Calculated properties

| Formula | Functional | Result |
|---|---|---|
| F-43m AlP(110) on P-43m Cu3NbS4(110) | r2SCAN+rVV10 | ideal work of separation 0.834 J m⁻²; minimum interfacial distance 2.22 Å; interfacial dipole -1.09 eV |
| cubic TmMg(111) deposited on rhombohedral InF3(0001) | r2SCAN+rVV10 | minimum interfacial distance 1.90 Å; interfacial dipole -0.982 eV |